Computed values

* MoRhPt$_{2}$ (I-4m2): r²SCAN unscreened Drude plasma frequency ħω_p 5.35 eV, minimum Drude plasma frequency over polarization directions 4.96 eV, plasmonic FOM (−Re ε/Im ε) at 633 nm 0.08, solar absorptance α$_{s}$ (opaque) 31 %, light transmittance τ$_{v}$ of a 10 nm layer 7 %, spectral width of the indefinite-permittivity range 0.00 eV
* V$_{2}$RhC (R-3m): r²SCAN unscreened Drude plasma frequency ħω_p 5.19 eV, minimum Drude plasma frequency over polarization directions 2.86 eV, lowest bulk plasmon energy 11.57 eV, plasmonic FOM (−Re ε/Im ε) at 633 nm 0.26, solar absorptance α$_{s}$ (opaque) 34 %, light transmittance τ$_{v}$ of a 10 nm layer 16 %
* TaV$_{2}$Sb (P4$_{2}$/mmc): r²SCAN unscreened Drude plasma frequency ħω_p 1.95 eV, lowest bulk plasmon energy 20.41 eV, solar absorptance α$_{s}$ (opaque) 40 %, light transmittance τ$_{v}$ of a 10 nm layer 15 %, spectral width of the indefinite-permittivity range 0.00 eV, average interband contribution to Im(ε) in the 800–2500 nm range 47
* Pr2Zn5Pb (Cmcm): r²SCAN unscreened Drude plasma frequency ħω_p 2.92 eV, minimum Drude plasma frequency over polarization directions 1.90 eV, lowest bulk plasmon energy 13.12 eV, solar absorptance α$_{s}$ (opaque) 43 %, light transmittance τ$_{v}$ of a 10 nm layer 22 %, spectral width of the indefinite-permittivity range 0.00 eV
* Ca2Ir4Ga3Al (P-4m2): r²SCAN unscreened Drude plasma frequency ħω_p 3.90 eV, minimum Drude plasma frequency over polarization directions 2.63 eV, lowest bulk plasmon energy 14.84 eV, plasmonic FOM (−Re ε/Im ε) at 633 nm 0.07, solar absorptance α$_{s}$ (opaque) 40 %, light transmittance τ$_{v}$ of a 10 nm layer 21 %
* Ti5VC5 (C2/m): r²SCAN unscreened Drude plasma frequency ħω_p 3.26 eV, minimum Drude plasma frequency over polarization directions 3.19 eV, lowest bulk plasmon energy 12.24 eV, solar absorptance α$_{s}$ (opaque) 48 %, light transmittance τ$_{v}$ of a 10 nm layer 27 %, spectral width of the indefinite-permittivity range 0.00 eV
* Ta$_{4}$ZnSi (I422): r²SCAN unscreened Drude plasma frequency ħω_p 3.94 eV, minimum Drude plasma frequency over polarization directions 3.28 eV, lowest bulk plasmon energy 20.32 eV, solar absorptance α$_{s}$ (opaque) 45 %, light transmittance τ$_{v}$ of a 10 nm layer 21 %, spectral width of the indefinite-permittivity range 0.00 eV
* Au$_{2}$Zn$_{2}$Al (Pmmn): r²SCAN unscreened Drude plasma frequency ħω_p 7.78 eV, minimum Drude plasma frequency over polarization directions 6.33 eV, lowest bulk plasmon energy 11.68 eV, plasmonic FOM (−Re ε/Im ε) at 633 nm 1.9, solar absorptance α$_{s}$ (opaque) 20 %, light transmittance τ$_{v}$ of a 10 nm layer 37 %
* LaSn$_{2}$Bi$_{2}$ (Cmcm): r²SCAN+rVV10 unscreened Drude plasma frequency ħω_p 5.03 eV, minimum Drude plasma frequency over polarization directions 3.87 eV, lowest bulk plasmon energy 13.81 eV, plasmonic FOM (−Re ε/Im ε) at 633 nm 0.69, solar absorptance α$_{s}$ (opaque) 27 %, light transmittance τ$_{v}$ of a 10 nm layer 17 %
* Y$_{2}$GaSi$_{2}$ (Immm): r²SCAN unscreened Drude plasma frequency ħω_p 4.40 eV, minimum Drude plasma frequency over polarization directions 3.12 eV, lowest bulk plasmon energy 14.76 eV, solar absorptance α$_{s}$ (opaque) 46 %, light transmittance τ$_{v}$ of a 10 nm layer 23 %, spectral width of the indefinite-permittivity range 0.00 eV
* Zr$_{3}$Au$_{2}$Al (P4/mmm): r²SCAN unscreened Drude plasma frequency ħω_p 5.15 eV, minimum Drude plasma frequency over polarization directions 3.47 eV, lowest bulk plasmon energy 13.49 eV, plasmonic FOM (−Re ε/Im ε) at 633 nm 0.34, solar absorptance α$_{s}$ (opaque) 38 %, light transmittance τ$_{v}$ of a 10 nm layer 30 %
* Dy2Mo3Si4 (P21/c): r²SCAN unscreened Drude plasma frequency ħω_p 1.62 eV, minimum Drude plasma frequency over polarization directions 1.51 eV, lowest bulk plasmon energy 18.87 eV, solar absorptance α$_{s}$ (opaque) 48 %, light transmittance τ$_{v}$ of a 10 nm layer 23 %, spectral width of the indefinite-permittivity range 0.00 eV